Computed values

- a-SiO2 with 4.1 surface OH sites per nm², band of the antisymmetric Si-C stretch of CH3 bonded to Si (mixed with the skeletal bend at Si bonded to two C and two O; rock of CH3 bonded to Si; one mode per cell) at the reacting site after the step O-H* + O-SiMe2(NMe2)* → (O)2SiMe2* + HNMe2 (earlier: SiMe2(NMe2)2 binds at O-H and loses NMe2 as HNMe2), 1.5 nm² cell: DFT (PBEsol) (remark: not checked against measurements; one small patch, and a learned potential made the glass; the product may have lower forms; rough, from few k-points) I_IR per cell (in-plane, x + y) 190 km/mol
- Si2N2O (space group Cmc21), interstitial P, in the lowest form on its migration path: DFT (PBEsol) (remark: not checked against measurements) trace of the relaxation volume tensor for q = -1, E_F at the VBM 10.9 Å3, relaxation volume in charge state -1 with the Fermi level at the conduction band minimum 0.5 Å3
- H-elimination step cyclo[C(CHCH3)CCHCHCH]* → cyclo[C(CHCH2)CCHCHCH]* + H* on an Ru(10-15) slab: RPBE//rev-vdW-DF2 forward barrier E_a,fwd, referenced to the adsorbed reactant 0.40 eV
- niobium (space group Im-3m, No. 229), averaged over orientations, single crystal with fully diffuse surfaces: r2SCAN + a Boltzmann size-effect model (remark: not checked against measurements; the phonons aren't converged) ρ(295 K) of a square wire, w = h = 5 nm 27.3 uOhm cm, ρ(295 K) of a square wire, w = h = 10 nm 23.3 uOhm cm, ρ(295 K) of a square wire, w = h = 20 nm 21.4 uOhm cm, ρ(295 K) of a square wire, w = h = 50 nm 20.3 uOhm cm
- initially bare Cu(111), after adsorbing 9.1 S per nm², reaction S(g) → S(surface), 0.66 nm² cell: r2SCAN+rVV10 (remark: this method missed its lab check; a rebuilt layer, which a real surface needn't reach) mean energy change of the reaction on going from zero to this coverage -4.28 eV
- gas-phase ion-pair formation e⁻ + SeH(tBu) → Se(tBu)⁺ + H⁻ + e⁻: PBE0-D3(BJ)//ωB97X-D3(BJ) (remark: not checked against measurements) thermochemical threshold at 0 K 10.87 eV
- calcium-substituted bulk Al0.75Sc0.25N in the graphite-like hexagonal phase (sheets held planar, 18.8% of cations substituted, compensated by removing 6.25% of the nitrogen), stress-free, one quasi-random Al27Sc12Ca9N45 cell: HSE06 on r2SCAN+rVV10 geometries (remark: this method missed its lab check) computed band gap (counting any defect levels) 1.82 eV
- wurtzite gallium nitride, antisite N on the Ga sublattice, charge +1, spin 1/2, about C3v symmetry, nucleus: N with 3 Ga at 1.87 Å, 2.5 Å from the atom with the most spin: r2SCAN on HSE06 geometries (remark: in a test radical the isotropic part was over 25% off the all-electron value) ¹⁴N isotropic hyperfine coupling constant 35.0 MHz, dipolar hyperfine coupling T of ¹⁴N (A∥ = A_iso + 2T) 10.6 MHz
- Mo(CH2CHCH2)(CO)(ads) → Mo(CH2CHCH2)(ads) + CO(ads) on Mo(111): RPBE//rev-vdW-DF2 (remark: this method puts whole depositions too far uphill) reaction energy for separately adsorbed reactants and products -0.23 eV
- the reaction O2* → 2 O* on Ir(111) precovered with 2.9 PF3 per nm², 1.03 nm² cell: rev-vdW-DF2 (remark: not checked against measurements) reaction energy for separately adsorbed reactants and products -2.25 eV
- MFM capacitor at 0 V (ferroelectric: tetragonal P4mm PbTiO3 (001), both electrodes: Pt (001)), 17 cation planes thick, ending in TiO2, fcc Pt strained to fit the film, abrupt single-domain model, with Sn in place of all the outermost cations at its top interface, at the bottom electrode: PBEsol with a finer k-mesh on r2SCAN+rVV10 geometries (remark: the same calculation in r2SCAN+rVV10 missed its lab check; carriers spilled into the film in r2SCAN+rVV10, so barriers and fields reflect a pinned band edge, not the interface; includes any change in the interface's bonding) Φ_n(P away from electrode) − Φ_n(P toward electrode) 0.66 eV
- gas-phase dissociation Si(iPr)F3⁺ → SiF3 + iPr⁺: ωB97M-V//ωB97X-D3(BJ) (remark: not checked against measurements) D(0 K) 1.07 eV